C12H16CaK2N12O16 [C2/m], substitutional Si impurity at the N site, site 8j at 0.1 0.27 0.59 / r2SCAN+rVV10 with HSE06 band edges (remark: further charges may be stable) / (+/0) CTL above the VBM: 3.53 eV / (+/0) CTL below the CBM: 2.67 eV / (0/-) CTL above the VBM: 3.74 eV / (0/-) CTL below the CBM: 2.46 eV
AlTaO4 [Pbcn], Si on Al's site / r2SCAN with HSE06 band edges (remark: further charges may be stable) / (+/0) CTL above the VBM: 4.47 eV / (+/0) CTL below the CBM: 0.49 eV
HfO2 [P4_2/nmc], native Hf interstitial / HSE06 (remark: further charges may be stable) / (+/0) CTL above the VBM: 4.79 eV / (+/0) CTL below the CBM: 1.58 eV
AgMg2GaS4 [I-42m], Ga vacancy defect / r2SCAN with HSE06 band edges (remark: further charges may be stable) / (3+/2+) CTL above the VBM: 0.14 eV / (3+/2+) CTL below the CBM: 3.13 eV / (2+/+) CTL above the VBM: 0.53 eV / (2+/+) CTL below the CBM: 2.74 eV / (+/0) CTL above the VBM: 0.78 eV / (+/0) CTL below the CBM: 2.49 eV
Ga2S3 [Imm2], interstitial H / r2SCAN with HSE06 band edges / (+/-) CTL above the VBM: 1.86 eV / (+/-) CTL below the CBM: 0.72 eV
barium tetragermanate-type BaSi4O9 [P321], native Si interstitial / r2SCAN with HSE06 band edges / (0/-) CTL above the VBM: 4.89 eV / (0/-) CTL below the CBM: 1.57 eV / (-/2-) CTL above the VBM: 5.31 eV / (-/2-) CTL below the CBM: 1.14 eV
ScGa7N8 [Cm], N on the Ga site, site 4b at 0.34 0.25 0.17 / HSE06 (remark: further charges may be stable) / (2+/+) CTL above the VBM: 1.31 eV / (2+/+) CTL below the CBM: 2.07 eV / (+/0) CTL above the VBM: 1.84 eV / (+/0) CTL below the CBM: 1.54 eV / (0/-) CTL above the VBM: 2.42 eV / (0/-) CTL below the CBM: 0.97 eV
Hg4BeSe5 [I-4], substitutional F impurity at the Se site, site 8g at 0.08 0.82 0.79 / r2SCAN+rVV10 with HSE06 band edges / (+/0) CTL above the VBM: 0.62 eV / (+/0) CTL below the CBM: 0.00 eV
AgCuAl2Se4 [I-42m], Al vacancy defect / HSE06 (remark: further charges may be stable) / (0/-) CTL above the VBM: 0.47 eV / (0/-) CTL below the CBM: 1.28 eV / (-/2-) CTL above the VBM: 0.76 eV / (-/2-) CTL below the CBM: 0.98 eV / (2-/3-) CTL above the VBM: 1.17 eV / (2-/3-) CTL below the CBM: 0.57 eV
beta-Si3N4, native N interstitial / r2SCAN with HSE06 band edges / (-/3-) CTL above the VBM: 3.69 eV / (-/3-) CTL below the CBM: 2.08 eV
Na2HfSi2O7 [P-1], Hf on Si's site, site 2i at 0.19 0.56 0.66 / DD-RSH-CAM / (-/2-) CTL above the VBM: 8.23 eV / (-/2-) CTL below the CBM: 0.56 eV
Cd3BeTe4 [I-42m], Cd vacancy defect, site 2a at 0 0 0 / HSE06 / (-/2-) CTL above the VBM: 0.57 eV / (-/2-) CTL below the CBM: 1.50 eV
Pd(IO3)2 [Pbca], substitutional Cl impurity at the O site, site 8c at 0.12 0.68 0.61 / r2SCAN+rVV10 with HSE06 band edges / (+/0) CTL above the VBM: 1.58 eV / (+/0) CTL below the CBM: 1.27 eV / (0/-) CTL above the VBM: 1.79 eV / (0/-) CTL below the CBM: 1.06 eV
Ca2P2S6 [P2_1/c], substitutional As impurity at the S site, site 4e at 0.27 0.69 0.95 / r2SCAN with HSE06 band edges / (3+/2+) CTL above the VBM: 0.43 eV / (3+/2+) CTL below the CBM: 3.79 eV / (2+/+) CTL above the VBM: 0.58 eV / (2+/+) CTL below the CBM: 3.64 eV / (+/0) CTL above the VBM: 1.46 eV / (+/0) CTL below the CBM: 2.76 eV
KAgO [I4/mmm], Cd on Ag's site / r2SCAN with HSE06 band edges / (+/0) CTL above the VBM: 2.00 eV / (+/0) CTL below the CBM: 0.94 eV / (0/-) CTL above the VBM: 2.69 eV / (0/-) CTL below the CBM: 0.25 eV
Mg4ZnSe5 [R3m], Mg on Zn's site / DD-RSH-CAM / (2+/0) CTL above the VBM: 0.32 eV / (2+/0) CTL below the CBM: 3.69 eV
Ag2SnTe2S [Cmc2_1], Ag vacancy defect / HSE06 / (0/-) CTL above the VBM: 0.07 eV / (0/-) CTL below the CBM: 0.52 eV
δ′-SrSiO3 [P2_1/c], substitutional Al impurity at the Si site, site 4e at 0.16 0.09 0.41 / HSE06 / (+/-) CTL above the VBM: 1.21 eV / (+/-) CTL below the CBM: 5.30 eV
NaNdTiO4 [P4/nmm], Na on the Nd site / HSE06 (remark: The perfect crystal gains by a distortion that a defect or a carrier set off in another calculation, so it is probably unstable at 0 K, and these numbers are for the undistorted form; 4f levels left out) / (0/-) CTL above the VBM: 0.79 eV / (0/-) CTL below the CBM: 3.49 eV / (-/2-) CTL above the VBM: 1.11 eV / (-/2-) CTL below the CBM: 3.18 eV
Zn2TaN3 [Cmc21], Ta on Zn's site / DD-RSH-CAM / (3+/2+) CTL above the VBM: 2.36 eV / (3+/2+) CTL below the CBM: 1.69 eV / (2+/+) CTL above the VBM: 2.40 eV / (2+/+) CTL below the CBM: 1.65 eV / (+/0) CTL above the VBM: 3.44 eV / (+/0) CTL below the CBM: 0.61 eV
AuPS4 [P-1], substitutional Cl impurity at the S site, site 2i at 0.33 0.97 0.83 / r2SCAN+rVV10 with HSE06 band edges / (+/0) CTL above the VBM: 0.58 eV / (+/0) CTL below the CBM: 1.29 eV / (0/-) CTL above the VBM: 1.44 eV / (0/-) CTL below the CBM: 0.43 eV
Ruddlesden-Popper Ba2ZrO4 [I4/mmm], substitutional K impurity at the Ba site / HSE06 (remark: further charges may be stable) / (+/-) CTL above the VBM: 0.70 eV / (+/-) CTL below the CBM: 3.90 eV
K2HfH6 [P-62m], substitutional Nb impurity at the Hf site / r2SCAN with HSE06 band edges / (+/0) CTL above the VBM: 3.79 eV / (+/0) CTL below the CBM: 1.09 eV / (0/-) CTL above the VBM: 4.15 eV / (0/-) CTL below the CBM: 0.73 eV
CuGaOS [P2_1/c], substitutional Dy impurity at the Cu site / HSE06 (remark: further charges may be stable; 4f levels left out) / (2+/+) CTL above the VBM: 1.22 eV / (2+/+) CTL below the CBM: 0.12 eV / (+/0) CTL above the VBM: 1.31 eV / (+/0) CTL below the CBM: 0.03 eV